First-principles data

Formula & Space group & Theory & Result \\
\hline
ZnInF6 & R-3 & r2SCAN & phonon contribution to the Helmholtz free energy (T = 298 K) 7 meV per atom \\
GaCdSbS & R3m, no. 160 & r2SCAN+rVV10 & phonon contribution to the Helmholtz free energy (T = 200 K) 1 meV per atom \\
NiN$_2$Se$_2$ & C2/m, no. 12 & r2SCAN+rVV10 & phonon contribution to the Helmholtz free energy (T = 298 K) -3 meV per atom \\
WNi$_2$Se$_4$ & I$\bar{4}$2m, no. 121 & r2SCAN+rVV10 & phonon contribution to the Helmholtz free energy (T = 200 K) 2 meV per atom \\